We ran r²SCAN+D3(BJ)-ATM on the neutral v_O defect in dimagnesium silicate (Mg2SiO4) [#122] (56-atom cell, μ_i = μ_i(pure element)) and found that its ΔE_f is 6.47 eV.
When the neutral v_Pt defect in Sc2PtSn [#11] (32-atom cell, μ_i = μ_i(pure element)) is calculated with MACE-MPA-0 (machine-learned potential), the ΔE_f is 3.00 eV.
We ran PBEsol on the neutral v_Se defect in Al2SSe2 [#44] (45-atom cell, μ_i = μ_i(pure element)) and found that its ΔE_f is 3.42 eV.
When the neutral Y_i defect in YPdGa2Al4 [#123] (32-atom cell, μ_i = μ_i(pure element)) is calculated with TPSS (remark: doubtful: it includes the strain energy of another functional's geometry), the ΔE_f is 2.26 eV.
We ran LDA on the neutral Sc_Y defect in YSc4Ir5 [#123] (40-atom cell, μ_i = μ_i(pure element)) (remark: doubtful: it includes the strain energy of another functional's geometry) and found that its ΔE_f is -0.15 eV.
When the neutral v_Ga defect in Ca2LaGa6 [#162] (54-atom cell, μ_i = μ_i(pure element)) is calculated with PET-OMat-S (machine-learned potential), the ΔE_f is 1.64 eV.
We ran HSE06 on a neutral Al-on-In antisite (site 2 of 6) in In3AlNP3 [Cm] (48-atom cell, from the pure elements) (remark: doubtful: it includes the strain energy of another functional's geometry) and found that its ΔE_f is -1.06 eV.
When a neutral O vacancy (4-fold site) in Na2Li2IrO4 [C2/m] (27-atom cell, from the pure elements) is calculated with HSE06 (remark: doubtful: it includes the strain energy of another functional's geometry), the ΔE_f is 3.62 eV.
We ran r²SCAN+rVV10 on the neutral Al_Se defect (site 3 of 8) in InGa2AlSe4 [#156] (48-atom cell, μ_i = μ_i(pure element)) (remark: doubtful: it includes the strain energy of another functional's geometry) and found that its ΔE_f is 3.67 eV.
When the neutral Va_V defect in Zr2Ti2VN5 [#166] (40-atom cell, μ_i = μ_i(pure element)) is calculated with SevenNet-0 (machine-learned potential), the ΔE_f is 2.07 eV.
When the neutral v_Al defect (next to 6 Ag and 6 Al) in Ag3Cu2Al3 [#156] (32-atom cell, μ_i = μ_i(pure element)) is calculated with PBEsol, the ΔE_f is 0.74 eV.
We ran HSE06 on the neutral v_Zr defect (site 2 of 3) in Zr8NO3 [#12] (36-atom cell, μ_i = μ_i(pure element)) (remark: doubtful: it includes the strain energy of another functional's geometry) and found that its ΔE_f is 3.22 eV.
When the neutral Co_Ti defect (site 2 of 2) in Ti2Mn2Co2GaAl [#115] (32-atom cell, μ_i = μ_i(pure element)) is calculated with r²SCAN+rVV10 (remark: doubtful), the ΔE_f is 0.67 eV.
When the neutral v_O defect (next to 1 Fe) in Ba3FeBi2O9 [#164] (30-atom cell, μ_i = μ_i(pure element)) is calculated with MS0 (remark: doubtful: it includes the strain energy of another functional's geometry), the ΔE_f is 1.62 eV.
When a neutral Zr vacancy (3-fold site) in Zr4GaN3 [P63/mmc] (48-atom cell, from the pure elements) is calculated with optB88-vdW (remark: doubtful: it includes the strain energy of another functional's geometry), the ΔE_f is 3.51 eV.
When the neutral v_Ir defect in IrPd3 [#139] (supercell of 32 atoms, under iridium-rich conditions) is calculated with HSE06 (remark: doubtful: it includes the strain energy of another functional's geometry), the ΔE_f is 0.30 eV.
We ran r²SCAN+rVV10 on the neutral v_Sr defect in SrAuO2 [#12] (24-atom cell, μ_i = μ_i(pure element)) (remark: doubtful: it includes the strain energy of another functional's geometry) and found that its ΔE_f is 8.45 eV.
We ran r2SCAN on a neutral P vacancy in Na2Li2SrP2 [R-3m] (49-atom cell, from the pure elements) and found that its ΔE_f is 4.17 eV.
We ran r2SCAN on a neutral Ag vacancy (site 4 of 5) in MgAg12Sn3 [P4/mmm] (32-atom cell, from the pure elements) and found that its ΔE_f is 0.65 eV.
When the neutral Zr_Hf defect (site 1 of 2) in Hf2Zr2TiSe10 [#156] (45-atom cell, μ_i = μ_i(pure element)) is calculated with r²SCAN+D3(BJ), the ΔE_f is -0.06 eV.
We ran PET-OMat-S (machine-learned potential) on a neutral Pd-on-Zr antisite in ZrPd3 [Pm-3m] (32-atom cell, Pd-rich) and found that its ΔE_f is -1.15 eV.
When the neutral Sc_In defect in Sc3Pt4In [#166] (32-atom cell, μ_i = μ_i(pure element)) is calculated with PBEsol, the ΔE_f is -1.05 eV.
When the neutral S_Mo defect (next to 3 S and 3 Se) in WMo2S3Se3 [#156] (36-atom cell, μ_i = μ_i(pure element)) is calculated with LDA (remark: doubtful: it includes the strain energy of another functional's geometry), the ΔE_f is 5.55 eV.
We ran r2SCAN on the neutral v_Cu defect in NiCu [#194] (supercell of 36 atoms, under copper-rich conditions) and found that its ΔE_f is 1.31 eV.